Calculated properties

Task: estimate the HSE result for CsRbTlBi in Imm2.
Answer: theoretical minimum vertical band gap 0.880 eV

Q: What does HSE03 give for MgPb2S2Se in P3m1?
A: The theoretical minimum vertical band gap is 1.107 eV.